compound, case, method, remark, ¹⁷O quadrupole coupling constant (C_Q) [MHz]
amorphous InGaZnO4 (cooled at 3 K/ps), "O atom (bonded to 2 Ga and 1 Zn at 1.84 to 1.98 Å), defect-free, quenched sample 3", HSE06 on r2SCAN geometries, such values missed their lab check; a learned potential made the glass, 4.86